Simulation summary

| formula | symmetry | system | theory | remark | result |
|---|---|---|---|---|---|
| NiCo2Ru2Si10 | R3m | uniaxial strain ε = +0.75% along [0001] | DFT-PBE | - | ⟨ε⊥⟩ -0.224 % |
| Nd2AlGaO6 | R-3 | - | PW91 | - | density of states N(E) averaged over approximately EF ± 0.2 eV 3.073 states/eV per atom; spin polarization ratio near the Fermi energy 100 %; maximum spin magnetic moment on a single atom 3.003 Bohr magnetons |
| In3PSb2 | Cmmm | - | SCAN | doubtful: it includes the strain energy of another functional's geometry | ΔHf 0.0 eV per atom |
| Al2In2AsPSb2 | Pmm2 | uniaxial strain ε = -1.5% along [100] | DFT-PBE | - | maximum first-shell bond length around indium 2.800 Å; ⟨ε⊥⟩ 0.414 % |